| Formula | Case | Functional | Shortest F(adsorbate)-Pt(surface) bond length [Å] |
|---|---|---|---|
| adsorbed F atom on the bare (111) surface of platinum | coverage 0.94 per nm² | RPBE | 1.99 |